Computed values

According to TASK, a Si dangling bond (backed by two Si and one O) near the interface of SiO2 on Si(001) under 1.5% biaxial compression (0.8 Å from interface 2 on the Si side) (remark: one site in one model; shallow levels aren't counted) has a ground-state charge state in the p-type limit (EF at the Si VBM) of 1 e and a stable charge state at the Si CBM of 0.00 e. At the LAK with a full core hole on r²SCAN geometries level, an O atom (neighbours In at 2.05 Å (which has 5 O), In at 2.06 Å (5 O), In at 2.19 Å (6 O)) in amorphous InGaZnO4 (a-InGaZnO4) (quenched structure 4, no defects, broadening of 1 eV, energy axis shifted so the ZnO peak matches experiment) (remark: such values missed their lab check; a learned potential made the glass) shows an O K-edge absorption threshold (taken at a cross-section of 0.25 Mb) of 531.05 eV, a centre of gravity of the oxygen K-edge X-ray absorption spectrum over 528–548 eV of 538.22 eV, an oxygen K-edge absorption peak energy (1st of 4 peaks) of 533.3 eV, an O K-edge absorption peak energy (2nd of 4 peaks) of 537.5 eV, an O K-edge XANES peak position (peak 3 of 4) of 539.4 eV and an O K-edge XAS peak position (4th of 4 peaks) of 544.5 eV. According to DFT-HSE06, wurtzite GaN with Mg on 16.7% of the cation sites and Ti on 16.7% of the cation sites (stress-free, one quasi-random Ga32Mg8Ti8N48 cell, single domain) (remark: not checked against measurements) has an elastic modulus C11 of 308 GPa, an elastic modulus C12 of 131 GPa, an elastic modulus C13 of 108 GPa, an elastic modulus C33 of 292 GPa and an elastic modulus C44 of 84 GPa. According to r²SCAN-D4//ωB97X-D3(BJ), the gas-phase dissociative ionization e⁻ + InMe2F → InMe2⁺ + F + 2 e⁻ (remark: not checked against measurements) has a thermodynamic threshold (T = 0 K) of 11.07 eV. At the rev-vdW-DF2//r²SCAN+rVV10 level, the removal of one surface atom as AlI3(g) on initially unpassivated NiAl(110) with iodine adsorbed to an areal density of 4.3 atoms/nm² (lateral cell area of 0.92 nm²) (remark: not checked against measurements; an upper bound) shows a lowest removal energy found among the sites, with any ligands supplied by the surface of 4.48 eV. At the DFT-HSE06 level, (Al, V) co-doped monoclinic HfO2 (P21/c) with 6.25% Al and 6.25% V on the cation sites (fully relaxed Hf28Al2V2O64 supercell, one special quasi-random structure) shows an orientationally averaged static dielectric constant, clamped cell of 19.5, a smallest eigenvalue of the static εr tensor at zero strain change of 15.0, an intermediate principal value of the clamped static dielectric tensor of 21.1 and a largest principal static dielectric constant at fixed strain of 22.4. According to r²SCAN ΔSCF on r²SCAN+rVV10 geometries, a surface O atom (bonded to Si, and to In of the adsorbate; 0.3 Å below the adsorbate-free surface's top heavy atom) beside the adsorbed product of the step O-InMe2* + H2O → O-InMe(OH)* + CH4 (earlier: InMe3 binds at O-H and loses Me as CH4) on α-cristobalite SiO2(101) surface with 4.9 single silanol groups per nm² (adsorbate coverage of 0.61 per nm²) (remark: its lab check passed, but had no case like this; the product may have lower forms) has an O 1s core-level binding energy (CLBE, from the surface's pre-adsorption vacuum level, aligned to one measured peak) of 536.32 eV, an O 1s binding energy shift relative to the substrate peak of -1.65 eV, an O 1s initial-state shift vs. the substrate line of -1.15 eV and a final-state contribution to the O 1s core-level shift relative to the substrate peak of -0.50 eV. At the HSE06 on r²SCAN geometries level, the P63mc phase of GaN incorporating 1.2×10²¹ Mg atoms per cm³ in place of 2.78% of its Ga atoms (periodic charge-neutral doping, pristine r2SCAN lattice constants, SOC not included) (remark: this method missed its lab check) shows a calculated doping-induced band gap change between the host-like band edges of -0.037 eV. According to HISS, missing O atom near the interface of amorphous HfO2 with amorphous Al2O3 (1.9 Å into the amorphous HfO2 from interface 1, total charge +1, reaction: H in the O vacancy → the vacancy + H on a nearby anion) (remark: one path at one site in one model; not checked against measurements) has a barrier for the forward reaction of 3.40 eV, a backward barrier of 0.56 eV and a reaction energy of 2.84 eV. According to optB86b-vdW on r²SCAN geometries, cobalt diffusion via vacancies in cubic hafnium(III) nitride (Fm-3m, no. 225) (substitutional on the N site, paired with V_N) (remark: the same calculation in r2SCAN missed its lab check) has a diffusion activation energy at constant vacancy concentration of 2.86 eV. At the r²SCAN + Boltzmann transport with a constant mean free path level, cubic SrPtGe (P213, no. 198) (relaxed using the r2SCAN functional) (remark: this method missed its lab check) shows an apparent charge-carrier density from the modulus of the mean Hall constant at 295 K of 0.557 ×10²² cm⁻³ and a μH/λ at 295 K (mean free path λ in nm) of 2.71 cm²/(V s). According to DFT-r2SCAN, silicon diffusion via vacancies in hexagonal zirconium (P63/mmc, no. 194) (substitutional on the Zr site, paired with V_Zr) has a local magnetic moment on Si in the transition state of 0.0 μB, a relaxation volume at the saddle point of -18.2 Å3 and a shortest Si–Zr separation in the transition-state geometry of 2.75 Å. At the HSE06 on r²SCAN geometries level, a Ga atom (bonded to 4 O; 1.94 Å from the defect) at an O vacancy (charge 0; the missing O was bonded to 3 Ga; nearest metals Ga at 1.6 Å, Ga at 1.6 Å, Ga at 1.9 Å, Ga at 3.4 Å and Ga at 3.5 Å) in amorphous Ga2O3 (a-Ga2O3) (remark: such values missed their lab check; a learned potential made the glass) shows a ⁷¹Ga quadrupole coupling constant (C_Q) of -23.0 MHz. At the ωB97X-D3(BJ) level, gaseous SbEt (name: ethylantimony) shows a Sb Hirshfeld charge of 0.10 e, an ethyl ligand charge (Hirshfeld) of -0.10 e, a Hirshfeld Nα − Nβ for the Sb atom of 1.87 and a Hirshfeld spin on the Et ligand of 0.13. According to PBEsol on r²SCAN+rVV10 geometries, a free-standing (110) film of 8 cation layers cut from polar orthorhombic (Pca21) Hf0.5Zr0.5O2 (polar axis c, Hf and Zr in alternate planes, with 1 HF taken up on each face per 37 Å² cell) (remark: not checked against measurements) has a surface energy σ (mean of both faces, relative to the crystal and free HF at 0 K) of 0.5 J m-2, an E − E_ref (ref.: bulk monoclinic P21/c with isolated HF at 0 K) of 191.5 meV per cation, a parent-crystal ΔE vs. bulk monoclinic (P21/c) of 55.8 meV per cation and a [E(slab + n HF) − E(bare slab) − n E(HF)]/n of -2.570 eV. According to ωB97X-D3(BJ), gaseous Mo(N(CH3)2)F5 has a permanent dipole moment of 6.36 D.